First-principles data

| Crystal | System | Functional | Remark | Infrared intensity (per cell, field normal to the surface) [km/mol] |
|---|---|---|---|---|
| α-cristobalite SiO2(101) with 4.9 single silanols per nm² | band of the antisymmetric N-C stretch of CH3 bonded to N (mixed with the rock of CH3 bonded to N; the higher in wavenumber of 2 such; one mode per cell) at the reacting site after the step O-H* + HfCp(NMe2)3 → O-Hf(C5H5)(NMe2)2* + HNMe2, 1.6 nm² cell | PBEsol | not checked against measurements; the product may have lower forms | 10 |